{"compound": "Al8Mo3", "space_group": "C2/m", "system": "interstitial Mo, cell with β = 101°", "method": "RPBE", "remark": "not checked against measurements; its lowest form is Mo on Al's site plus Al interstitial", "effective formation energy (stoichiometric crystal at 300 °C) [eV]": 4.99, "binding energy (positive if they attract) (Mo on Al's site and Al interstitial) [eV]": 0.15}
{"compound": "vacant Si site on the Si-terminated (001) facet of WSi2 in the C11b structure", "system": "ideal cut, lowest-energy termination", "method": "PBEsol", "remark": "not checked against measurements; this ideal face wouldn't be stable in equilibrium; may not be converged with the cell's size", "effective formation energy (against the bulk, stoichiometric crystal at 300 °C) [eV]": 0.19}